## NH$_2$/NH-terminated β-Si$_3$N$_4$(0001) (6.0 and 6.0 nm⁻², respectively), one impact of a neutral 50 eV Ar atom, incident along the normal, on a line that passes 1.55 Å from H 0.1 Å above the top and 0.40 Å from H 0.8 Å below the top, slab at 0 K, depths below the host's highest atom, negative above it
r2SCAN molecular dynamics results
remark: one trajectory, not a mean
kinetic energy of the slab (at 23.1 fs): 10.66 eV
kinetic energy of the slab (at 30.2 fs): 18.52 eV
kinetic energy of the slab (at 65.7 fs): 9.85 eV
kinetic energy of the slab (at 105.5 fs): 13.97 eV
kinetic energy of the slab (at 146.9 fs): 18.60 eV
kinetic energy of the slab (at 171.7 fs): 12.40 eV

## fluorinated ($\bar{1}$11) surface of monoclinic HfO$_2$ with 18.3 F atoms per nm², N atom (bonded to 2 C and Ta; N-C 1.45 to 1.46 Å, N-Ta 1.94 Å; one of 2 alike) of intact adsorbed Ta(NMe2)5, at a coverage of 0.76/nm²
r2SCAN ΔSCF on r2SCAN+rVV10 geometries results
remark: not checked against measurements; the surface is metastable, as it has a lower form; a bond of the surface opens
core-level N 1s binding-energy shift (relative to N bonded to 2 C and Ta in gaseous Ta(NMe2)5, a mean over 5 such atoms): 3.57 eV
initial-state part of the N 1s shift (relative to N bonded to 2 C and Ta in gaseous Ta(NMe2)5, a mean over 5 such atoms): 4.36 eV
final-state (screening) part of the N 1s shift (relative to N bonded to 2 C and Ta in gaseous Ta(NMe2)5, a mean over 5 such atoms): -0.79 eV

## (2×1)-reconstructed silicon (100) surface with one hydrogen atom bonded to each dimer atom, one impact of a neutral 15 eV Ar atom, incident along the surface normal, impact point 0.1 Å from the centre of the widest gap among the topmost atoms, path 1.91 Å from Si at 1.2 Å below the top and 0.15 Å from Si at 2.5 Å below the top, substrate at 0 K, snapshot at maximum force on the projectile
r2SCAN molecular dynamics results
remark: one trajectory, not a mean
force on the projectile: 11.4 eV/Å
distance from the projectile to the nearest Si atom: 1.84 Å
depth of the projectile (below the host's highest atom, negative above it): 0.86 Å
kinetic energy of the projectile: 2.72 eV

## α-cristobalite SiO$_2$(101) surface with 4.9 single silanol groups per nm², band of the symmetric Mo-Cl stretch of Cl bonded to Mo (one mode per cell) at the reacting site after the step O-MoCl4* + N2H4 → O-MoCl3(NHNH2)* + HCl (earlier: MoCl5 binds at O-H and loses Cl as HCl), lateral cell size 1.6 nm²
r2SCAN+rVV10 results
remark: not checked against measurements; the product may have lower forms; less sure, as it couples to atoms that were held
infrared intensity (per cell, field normal to the surface): 3.5 km/mol

## RuSi (space group Pm$\bar{3}$m, no. 221), interstitial bromine, a further low-energy defect structure, host Si dislodged to an off-lattice position by Br taking its site, 8 Ru and 7 Si around the Br atom, which lies 0.13 Å from the closest ideal Si site
r2SCAN+rVV10 on rescaled r2SCAN geometries results
remark: not checked against measurements; the small cell strains the interstitial, raising its energy
relative energy (above r2SCAN's most stable site, which has Br next to 2 Si and 4 Ru, host Si displaced off the lattice sites; without zero-point energy): 0.19 eV

## amorphous gallium zinc oxide with an atomic Ga:Zn ratio of 1:1, O atom (of a hydroxyl; neighbours Ga at 2.02 Å (which has 6 O), Zn at 2.11 Å (3 O), Zn at 2.12 Å (4 O); H at 0.983 Å; 0.98 Å from the defect) at interstitial H (charge -1; as a hydroxyl; nearest metals Zn at 2.2 Å, Zn at 2.3 Å, Ga at 2.4 Å, Ga at 2.5 Å and Zn at 2.6 Å)
r2SCAN ΔSCF results
remark: a learned potential made the glass; metals trap two of the electrons; includes a lasting rearrangement of the glass; without the cell's charged background, about 0.2 eV higher per unit of positive charge
core-level O 1s binding-energy shift (relative to its element's mean in the defect-free film): 0.94 eV

## isolated system of one neutral phosphorus atom and one neutral cadmium atom, collision: head-on, energy: CM frame, electronic state: lowest found
scalar-relativistic CCSD(T) results
remark: not checked against measurements; less sure, as one determinant describes the pair poorly
distance of closest approach (at 1000 eV): 0.551 Å

## Ti2AlN (space group P63/mmc), Cl trapped at a vacancy of Al, Cl next to 3 Ti
r2SCAN+rVV10 on rescaled r2SCAN geometries results
remark: not checked against measurements
binding energy of interstitial Cl to the vacancy (positive if they attract, without zero-point energy): 3.79 eV
binding energy of interstitial Cl to the vacancy (positive if they attract, with zero-point energy from r2SCAN): 3.81 eV

## IrAl(001)/PbZr$_{0.5}$Ti$_{0.5}$O$_3$(001)/IrAl(001) capacitor (P4mm film, Ir-terminated electrodes) under short-circuit boundary conditions, 16 cation planes thick, ending in (Zr,Ti)O2 below and PbO above, ordered alloy, CsCl-type IrAl strained to fit the film, abrupt single-domain model, polarized toward the top interface, planes counted from the interface that the polarization points away from
r2SCAN+rVV10 results
remark: not checked against measurements; the electrode is strained by up to 5.7%
density of states at the Fermi level in cation plane 1: 0.015 per eV per cation
density of states at the Fermi level in cation plane 2: 0.0012 per eV per cation
density of states at the Fermi level in cation plane 3: 0.00029 per eV per cation
density of states at the Fermi level in cation plane 4: 2.5e-05 per eV per cation
density of states at the Fermi level in cation plane 5: 7.8e-06 per eV per cation
density of states at the Fermi level in cation plane 6: 6.4e-07 per eV per cation

## Sn3 cluster on Pt(111), most stable structure located, not reacted with the substrate
PBEsol results
remark: the same calculation in r2SCAN+rVV10 missed its lab check; the program warned about an electronic state
binding energy per atom against free atoms (positive if bound): 5.23 eV

## non-centrosymmetric orthorhombic Pca21 HfO$_2$ with S on 1.56% of the anion positions, fully relaxed Hf$_{32}$O$_{63}$S supercell
r2SCAN+rVV10 results
remark: not checked against measurements
mean optical permittivity: 4.83

## amorphous oxide with a metal composition of In:Ga:Zn = 5:1:3, defect-free
HSE06 on r2SCAN geometries results
remark: such values missed their lab check; a learned potential made the glass
mean size of the quadrupole coupling C_Q of ⁶⁷Zn (highest of 6 quenched samples): 22.5 MHz
scatter (1σ) of the mean size of the quadrupole coupling C_Q of ⁶⁷Zn (over 6 quenched samples): 1.0 MHz
mean size of the quadrupole coupling C_Q of ⁷¹Ga (mean over 6 quenched samples): 15.5 MHz
mean size of the quadrupole coupling C_Q of ⁷¹Ga (lowest of 6 quenched samples): 11.7 MHz
mean size of the quadrupole coupling C_Q of ⁷¹Ga (highest of 6 quenched samples): 18.3 MHz
scatter (1σ) of the mean size of the quadrupole coupling C_Q of ⁷¹Ga (over 6 quenched samples): 2.3 MHz

## theta-Al2O3 (space group C2/m), N on O's site, on the O site with 3 Al neighbours at a mean 1.79 Å, net spin 1 μB at charge 0 and 0 μB at charge -1, in a metastable form at charge -1
DD-r2SCAN results
remark: such values missed their lab check
vertical emission energy if radiative (electron capture at charge 0): 2.65 eV
vertical photoionization energy (electron release from charge -1): 5.44 eV
vertical emission energy if radiative (hole capture at charge -1): 3.22 eV
vertical photoionization energy (hole release from charge 0): 6.00 eV

## ZnSe, substitutional rhenium on the zinc site
G₀W₀@r2SCAN + r2SCAN relaxation energies results
remark: spin-orbit coupling matters here, and is left out; less sure for a partly filled d or f shell; the host's gap may be too narrow; not converged with the cell's size; not checked against measurements
transition level above valence band (+2/+1): 0.80 eV

## GaN(10$\bar{1}$0) whose top Ga and N atoms carry one OH and one H respectively, after Cl has displaced 6.1 OH per nm², reaction OH(surface) + 1/2 Cl2(g) → Cl(surface) + 1/2 O2(g) + 1/2 H2(g), lateral cell area of 0.99 nm²
r2SCAN+rVV10 results
remark: not checked against measurements
mean reaction energy (from zero up to this coverage): 1.09 eV

## HCOOH(ads) → HCOO(ads) + H(ads) on Me-amd-precovered (2.4 nm⁻²) Ru(10$\bar{1}$5), 1.69 nm² cell, Me-amd: N,N'-dimethylacetamidinate
rev-vdW-DF2 results
remark: this method missed its lab check on clean surfaces' barriers; any barrier to entering the layer is left out
energy of the transition state relative to the gas-phase reactant: -0.55 eV

## SiH$_3$SiH$_2$SiH$_2$ adsorbed on Ni-terminated δ-Ni$_2$Si(100) (axes b < a < c) precovered with 13.4 Si per nm², simulation cell of 1.05 nm² in the surface plane
rev-vdW-DF2 results
remark: this method missed its lab check on clean surfaces; the surface itself rearranges; an adsorbate has partly split
change in adsorption energy from the clean surface (positive if weaker): 2.62 eV

## Y–O bond cleavage in the yttrium silicate cluster model Y(OH)$_2$(H$_2$O)–OSi(OH)$_3$ by aqueous H$_2$O$_2$ with the reagent's O–O bond left intact, explicit solvation by 3 further H2O, 1 mol dm⁻³ etchant, mechanism in which the metal first coordinates the new ligand
ωB97M-V/C-PCM//B3LYP-D4 results
remark: this method missed its lab check; the metal has fewer neighbors than in many solids, so may react far more easily than its film; the metal may hold too few waters; ωB97M-V's barriers on metals are below measured ones; forms with a further bridge, which can be much lower, were left out
Gibbs energy barrier at 25 °C (largest rise from the reactants or any minimum reached first): 38.9 kJ/mol
log10 of the Eyring rate per bond in s⁻¹ (25 °C, 1 mol/L of etchant): 6.0

## plasma-free ALD of W metal on W(110) by successive pulses of WBr5, HI and H2, doses: 10 Pa for 2 s then 100 Pa for 10 s then 100 Pa for 10 s, with 5 s purges
a mean-field microkinetic model on optB88-vdW//rev-vdW-DF2 (worse than guessing on published processes) results
remark: this model missed its lab check; depends on steps whose barriers are unknown; self-limited growth
net W growth per cycle (100 °C): 0.64 atoms/nm²
net W growth per cycle (300 °C): 0.25 atoms/nm²
net W growth per cycle (400 °C): 0.57 atoms/nm²

## anatase TiO$_2$ (space group I4$_1$/amd, no. 141), substitutional scandium on the titanium site, total magnetization (μB): 0 for q = +1, 1 for q = 0
DD-r2SCAN results
remark: the same atoms are lower as another defect; the spin is unsure; may be a broken-symmetry spin state; the carrier's state changes on the way, so the curve is extrapolated; from an extrapolated curve; such barriers missed their lab check, and real ones can be far lower
classical capture barrier from the configuration-coordinate curves (electron capture at charge +1): 0.46 eV
Marcus capture barrier (electron capture at charge +1): 0.57 eV

## 4H-SiC, complex of substitutional magnesium on the silicon site and a native carbon interstitial, 4H polytype, charge +1, Cs symmetry, local vibrational mode: the 8th highest of 8, in a phonon gap
r2SCAN results
share of the mode's kinetic energy (on a Si 2.54 Å from the defect's Mg, the lower in share of 2 such): 0.04

## lone Ru adatom on the Co-alloyed Ta(110) surface, with Co in 25% of top-layer sites
RPBE results
remark: not checked against measurements; the adatom is metastable, as it's lower once it enters or rearranges the surface; it may sink or react before it hops; it's partly embedded in the top layer; the slab's magnetism may be an artefact; the added element's arrangement is assumed
hopping diffusion barrier in the easiest direction: 0.972 eV
barrier for exchange with a surface atom: 0.107 eV

## dissociation of adsorbed SiH$_3$Cl into adsorbed SiH$_3$ and adsorbed Cl on the Si-terminated (111) surface of CoSi$_2$ precovered with 4.0 cyclopentadienyl (Cp) per nm², simulation cell of 1.49 nm² in the surface plane
RPBE//rev-vdW-DF2 results
remark: the layer has a lower arrangement that the search missed; a structure isn't fully relaxed; a lower path, on which other bonds change too, may exist; the barrier may be too low, as DFT didn't follow the whole path; the reactant is unbound in this method, so this means little
activation barrier from the adsorbed reactant: 2.08 eV

## polar orthorhombic (Pca21) ZrO2, (011) film at 0% biaxial strain, uniform polarization reversal with the polar and spacer layers swapping roles
r2SCAN+rVV10 results
volume per cation site (at the transition state): 34.06 Å³
calculated band gap (at the transition state): 4.72 eV

## Si-C scission of SiF$_3$-CH$_2$Cl by F⁻ in water, modelling a low-k film before or after plasma exposure, 3 extra explicit H2O, [etchant] = 1 M, associative pathway
LC-ωPBE-D3(BJ)/SMD//B3LYP-D4 results
remark: this method missed its lab check; no saddle was found, so a constrained structure stands in for it
Gibbs energy of the first transition state relative to the separated reactants (Si-F forms, 25 °C): 31.9 kJ/mol

## gas-phase oxidative addition Ru(CH3)Cp(CO) + CH4 → RuH(CH3)2Cp(CO)
PBE0-D3(BJ)//ωB97X-D3(BJ) results
remark: the same calculation in ωB97M-V missed its lab check on transition metals' reaction enthalpies; a species has a lower, rearranged form; the path may end in a higher isomer of the product
reaction enthalpy at 298 K: -0.7 kJ/mol

## gas-phase ion-pair formation e⁻ + PMe2(NEtMe) → PMe(NEtMe)⁺ + CH3⁻ + e⁻
ωB97M-V//ωB97X-D3(BJ) results
remark: not checked against measurements
thermochemical threshold energy at 0 K: 8.99 eV

## lone Co adatom on the Au-alloyed Cu(111) surface, with Au in 25% of top-layer sites
RPBE results
remark: the same calculation in r2SCAN+rVV10 missed its lab check on metal adatoms; the added element's arrangement is assumed
adsorption energy from the free atom (negative if bound): -2.343 eV

## a free-standing (110) film of 10 cation layers cut from zinc blende (F-43m) ZnO, indexed on a 4.5 × 4.5 × 4.5 Å cell, 2×2 cell, with 3 H2O taken up on each face per 58 Å² cell
r2SCAN+rVV10 results
remark: not checked against measurements
spacing between cation layers 1 and 2 (counted from the surface, mean of both faces): 1.762 Å
spacing between cation layers 2 and 3 (counted from the surface, mean of both faces): 1.550 Å
spacing between cation layers 3 and 4 (counted from the surface, mean of both faces): 1.631 Å
spacing between cation layers 4 and 5 (counted from the surface, mean of both faces): 1.591 Å
spacing between cation layers 5 and 6 (counted from the surface, mean of both faces): 1.620 Å

## Nb (space group Im$\bar{3}$m, no. 229), freestanding 0.7-nm-thick (110)-oriented thin film, 3-atomic-layer slab, ordered O adsorption on the top side at a coverage of 6.4 × 10¹⁴ atoms/cm²
r2SCAN results
remark: this method missed its lab check on elements' work functions
work function (mean of the top and bottom faces): 4.71 eV

## InGaZnO4 (R3m) with Ge on 4% of the Ga sites (4.9×10²⁰ cm⁻³), crystal with Ga and Zn in separate layers, periodic array of neutral dopants, at the undoped r2SCAN lattice, no spin-orbit coupling
r2SCAN results
remark: not checked against measurements
band velocity relative to the undoped band's (corrected for the array's band folding, at the Fermi surface): 1.01
spectral weight kept by the unfolded band (at the Fermi surface): 98 %
share of the band on Ge (at the Fermi surface): 1.5 %
share of the band on the replaced atom before doping (at the Fermi surface): 0.6 %

## the aqueous cleavage of the Si-O bond of Si(CH3)2(OH)-OSi(OH)3 (a cluster model of a low-k organosilicate) by H2PO4⁻, 3 further explicit waters, etchant at 1 mol/L, associative path
ωB97M-V/SMD//B3LYP-D4 results
remark: this method missed its lab check
Gibbs energy of the reactant complex relative to the separated reactants (25 °C): -9.8 kJ/mol
Gibbs energy of the first intermediate relative to the separated reactants (adduct, 25 °C): 82.3 kJ/mol
Gibbs energy of the second transition state relative to the separated reactants (H transfer, 25 °C): 93.2 kJ/mol
Gibbs energy of the second intermediate relative to the separated reactants (adduct, 25 °C): 70.0 kJ/mol
Gibbs energy of the third transition state relative to the separated reactants (Si-O breaks and 2 H transfers, 25 °C): 90.2 kJ/mol
Gibbs energy of the product complex relative to the separated reactants (25 °C): -1.0 kJ/mol